First-principles data

| compound | case | method | shortest bond from adsorbate Ga to surface O [Å] | largest change in Ga-C bond length on adsorption [Å] |
|---|---|---|---|---|
| GaMe3 adsorbed on α-cristobalite SiO2(101) with 4.9 single silanols per nm² | coverage 0.61 per nm², intact | r2SCAN+rVV10 | 2.26 | 0.023 |